crystal, symmetry, functional, maximum spin moment within an atomic sphere [μB]
Cr1 Mo4 Ti1, #12, r2SCAN, 1.01
Pd2VSe4, C2/m, r2SCAN, 1.72